First-principles data

## cubic Mg2Sn(111)/α-B6O(0001)
r2SCAN+rVV10 with HSE06 band edges results
valence offset (film less substrate): 2.38 eV
conduction offset (film less substrate): -0.38 eV

## orthorhombic MgGeN2(010)/antifluorite Na2Te(110)
r2SCAN+rVV10 with HSE06 band edges results
valence offset (film less substrate): -1.30 eV
conduction offset (film less substrate): 0.15 eV

## orthorhombic Rh2S3(100)/orthorhombic YCuS2(100)
r2SCAN+rVV10 with HSE06 band edges results
valence offset (film less substrate): 0.28 eV
conduction offset (film less substrate): -1.22 eV

## I-42d CuInTe2(001) on F-43m AlSb(100), fit 2
r2SCAN+rVV10 with dielectric-dependent hybrid r2SCAN band edges results
remark: not checked against measurements
valence offset (film less substrate): 0.50 eV
conduction offset (film less substrate): -0.40 eV